We ran harmonic transition-state theory on RPBE//rev-vdW-DF2 on the reaction Ir(MeCp)(cod)* + O* → Ir(cyclo[CCH2CH2CHCHCH2CH2CH])(MeCp)* + OH* on Ir(211) precovered with 7.7 O per nm² (1.82 nm² cell, cod: 1,5-cyclooctadiene) (remark: an adsorbed state may be short-lived; may be too fast, as any rise to the separated fragments isn't counted) and found that its log10 of the forward rate constant in s⁻¹ (200 °C, per site at unit coverages) is -1.7, its log10 of the forward rate constant in s⁻¹ (300 °C, per site at unit coverages) is 0.9 and its log10 of the forward rate constant in s⁻¹ (400 °C, per site at unit coverages) is 2.7.